With ωB97M-V/SMD//B3LYP-D4 with no outer waters, we obtain for the aqueous conversion of [GeF4(OH)(H2O)]⁻ (octahedral, singlet) to [GeF4(OH)]⁻ (trigonal bipyramidal, singlet) (balanced by liquid water) (remark: not checked against measurements) a standard-state Gibbs free energy change (25 °C) of -3.5 kJ mol⁻¹.

With HISS, we obtain for beryllium incorporated on the hafnium sublattice (Be_Hf) in m-HfO2 (N↑ − N↓ equivalent to 1 μB at q = -1 and 0 μB at q = -2) (remark: it has rearranged away from the named sites; one charge is never the lowest (negative U); such values missed their lab check) an E_rel (q = -1, from the q = -2 geometry) of 1.35 eV, a S (q = -1, from the q = -2 geometry) of 40, an effective phonon frequency ħΩ for charge state -1 in the -1/-2 configuration coordinate diagram of 29 meV, an E_rel (q = -2, from the q = -1 geometry) of 1.56 eV, a S (q = -2, from the q = -1 geometry) of 42 and an effective phonon frequency ħΩ for charge state -2 in the -1/-2 configuration coordinate diagram of 33 meV.

Calculations on an interstitial nitrogen atom (N_i) in Si (lowest-energy structure on the migration pathway) with DFT-r2SCAN (remark: this method missed its lab check) yield a relaxation volume in charge state -1 with the Fermi level at the valence band maximum of 10.3 Å3 and a charge-state -1 relaxation volume, Fermi level pinned to the conduction band edge of 13.1 Å3.

With DFT-r2SCAN, we obtain for the nitrogen–hydrogen complex (N_i–H_i) in AlN (most stable geometry for each charge state) (remark: not checked against measurements) a min eig(Pij), elastic dipole tensor, q = -2, EF − E_VBM = 0 (positive for expansion) of 4.0 eV, an elastic dipole tensor, middle principal component, q = -2, EF at VBM, positive if the defect expands the lattice of 25.0 eV and a largest elastic dipole eigenvalue at charge -2, Fermi energy at the valence-band maximum (positive if the lattice expands) of 25.1 eV.

With ωB97M-V//ωB97X-D3(BJ), we obtain for gaseous CF2CBr (remark: not checked against measurements; a ground state's spin is unsure) an AIE of 9.14 eV.

With rev-vdW-DF2, we obtain for the band of the symmetric N-H stretch of hydrogen-bonded NH2 bonded to Si (the lower in wavenumber of 2 such; 2 modes per cell) at the reacting site after the step N-MoF5* + N2H4 → N-MoF4(NHNH2)* + HF (earlier: MoF6 binds at N-H and loses F as HF; one surface proton had also moved) on β-Si3N4(0001) with 6.0 NH2/nm² and 6.0 NH/nm² (in-plane cell area of 1.5 nm²) (remark: the product may have lower forms) a ⟨d⟩ of the stretching bonds of 1.025 Å.

With r²SCAN-D4//ωB97X-D3(BJ), we obtain for the gas-phase protolysis AlH(CH3)2 + HCl → AlH(CH3)Cl + CH4 a ΔrH(298 K) of -173.9 kJ mol⁻¹.

Calculations on PCl3 adsorbed on Ru(0001), with a quarter layer of O in hcp hollows (2×2) (coverage 0.99 per nm², intact) with r²SCAN+rVV10 (remark: at best metastable, as a reacted form is lower in r2SCAN+rVV10) yield a deformation energy of the surface of 0.16 eV, an energy cost of distorting the adsorbate from its free geometry to its adsorbed geometry of 0.01 eV, an E_int between the deformed adsorbate and surface of -2.27 eV, a nonlocal vdW term of the adsorption energy of -0.55 eV, a change in zero-point energy upon adsorption of 0.03 eV and a highest harmonic vibrational frequency of the adsorbate of 481 cm⁻¹.

With LAK on r²SCAN geometries, we obtain for an In atom (bonded to 5 O; to 6 O without the defect; 2.48 Å from the defect) at an O vacancy holding one H (charge +1; as H on metal; the missing O was bonded to 2 In and 2 Zn; nearest metals Zn at 1.8 Å, In at 2.1 Å, In at 2.5 Å, Zn at 2.6 Å and In at 3.1 Å) in a-InGaZnO (In:Ga:Zn = 3:1:2) (remark: such values missed their lab check, which had only other elements; a learned potential made the glass; the sign means little, as η is near 1) a nuclear quadrupole interaction constant C_Q(¹¹⁵In) of -216 MHz.

Calculations on Ru2Si (#62) with LAK (remark: not checked against measurements) yield a Sharvin conductance per unit area through the (001) plane of 0.541 ×10¹⁵ S/m², a Sharvin conductance per unit area through the (100) plane of 0.491 ×10¹⁵ S/m², a Sharvin conductance per unit area through the (010) plane of 0.761 ×10¹⁵ S/m², a Sharvin conductance per unit area through the (110) plane of 0.656 ×10¹⁵ S/m², a Sharvin conductance per unit area through the (101) plane of 0.539 ×10¹⁵ S/m² and a Sharvin conductance per unit area through the (011) plane of 0.705 ×10¹⁵ S/m².

Calculations on CHOH adsorbed on Si-terminated Mo3Si(110) with r²SCAN+rVV10//rev-vdW-DF2 (remark: the same calculation in rev-vdW-DF2 missed its lab check) yield a formation energy relative to CH4(g), H2O(g) and H2(g) of 1.62 eV.

Calculations on a surface Ni atom (bonded to 6 Al and 4 Ni, and to Al of the adsorbate; 0.2 Å below the adsorbate-free surface's top heavy atom) beside intact adsorbed AlMe2Cl on bare NiAl(110) (coverage 1.08 per nm²) with r²SCAN on r²SCAN+rVV10 geometries yield a Bader effective charge of nickel in the ground state of -2.23 e and a Bader charge on core-ionised Ni, counting the hole's positive charge of -1.45 e.

Calculations on reduced-density amorphous SiO2 (5 configurations, 108 atoms/cell) with r²SCAN+rVV10 (remark: the glass is a bond-switching model) yield a density of 1.95 g/cm³.

With HSE06 on r²SCAN geometries, we obtain for an O atom (bonded to 1 Ga and 2 Zn; 2.77 Å from the defect) at an O vacancy (charge +2; the missing O was bonded to 1 In, 1 Ga and 1 Zn; nearest metals Zn at 2.0 Å, In at 2.3 Å, Ga at 2.5 Å, Zn at 3.1 Å and In at 3.3 Å) in InGaZnO4 quenched into the amorphous state at 270 K ps⁻¹ (remark: such values missed their lab check; a learned potential made the glass) a ¹⁷O quadrupole coupling C_Q (eQV_zz/h) of 4.86 MHz.

With DFT-r2SCAN, we obtain for Si-doped InP (F-43m, 3.1×10²⁰ cm⁻³, 1.56% of P sites substituted) (periodic doping, neutral charge state, lattice vectors held at pristine r2SCAN+rVV10 values, SOC off) (remark: the same calculation in HSE06 missed its lab check) a calculated ΔEg on doping (host-like band edges) of -0.063 eV.

Calculations on gaseous ScCl2(OMe) (name: dichloro(methoxo)scandium) with CCSD(T)//ωB97X-D3(BJ) (remark: not checked against measurements) yield a VIE of 11.04 eV, an AIE of 10.28 eV, a vertical electron affinity of 0.91 eV, an adiabatic electron affinity of 1.10 eV and a vertical detachment energy (VDE) of the anion of 1.35 eV.